Computed values

[r²SCAN] Ga3AlAsSb3 (P3m1, trigonal), -1% strain applied along the [11-20] axis: lattice parameter a = 4.253 Å, c-axis length = 14.06 Å, crystallographic density Dx = 5.136 g cm⁻³, mean nearest-neighbor separation = 2.576 Å, min. As–1NN distance = 2.473 Å, first-shell As bond distance (max.) = 2.569 Å